Calculated properties

At the r2SCAN+rVV10 level, the (100) surface of NaGaO2 in Pna21 shows an electron affinity (semilocal DFT) of 2.94 eV and an E_vac − E_VBM (semilocal DFT) of 6.46 eV.
At the DFT (r2SCAN) level, the Zn₃Pd₂Sr (303̄1) surface in P6/mmm, #191 shows a vacuum work function of 3.42 eV.
According to DFT (r2SCAN), Pd₂RuTa in P4/mmm, #123 has a density of 13.80 g/cm3, a decomposition energy (negative if stable) of 57 meV/atom, an atomization energy per atom of 5.97 eV/atom and a total DOS at the Fermi energy of 0.77 per eV per atom.
At the hybrid DFT (HSE06) level, WSr₃O₆ in P2₁/c, #14 shows a theoretical smallest valence-to-conduction band separation at the same k-point of 4.79 eV, a density of 6.13 g/cm3 and a decomposition energy (negative if stable) of -35 meV/atom.
According to the study of a defect (r2SCAN, against HSE06's band edges), interstitial S in zinc-blende CdTe has a defect formation energy at mid-gap under the most favorable growth conditions of 1.63 eV and an interstitial formation energy at mid-gap (elemental reference) of 1.15 eV.
At the an optimally tuned hybrid with spin-orbit coupling level, CaGa2O4 in P21/c shows a theoretical band-gap energy of 6.07 eV.
At the DFT (r2SCAN) level, SnIrEr in P6̄2m, #189 shows a heat of formation of -0.93 eV/atom.
At the r2SCAN+rVV10 level, RuZrSb in F4̄3m, #216 shows a theoretical band-gap energy of 0.00 eV.